According to GGA-PBE, the (11-20) surface of Ga2AlPAs2 [P3m1] (8.0 Å film) has a surface energy of 0.6 J/m².